Calculated properties

When K2H2Te (C2/c) is calculated with DFT-r2SCAN, the G_VRH is 4.41 GPa, the Hill-averaged Young's modulus is 12.00 GPa, the ν_VRH is 0.361, the longitudinal sound velocity vl (polycrystalline) is 2.840 km/s and the transverse elastic wave velocity in the polycrystal is 1.326 km/s.
We ran PET-OMat-S+D3(BJ) (machine-learned potential) on Hf4Ni4TlInSb2 (I-4) and found that its G_VRH is 81.29 GPa, its Hill-averaged Young's modulus is 203.1 GPa, its elastic stiffness coefficient c11 is 259.1 GPa, its elastic stiffness coefficient c12 is 72.92 GPa, its elastic stiffness coefficient c13 is 73.23 GPa and its elastic stiffness coefficient c33 is 258.8 GPa.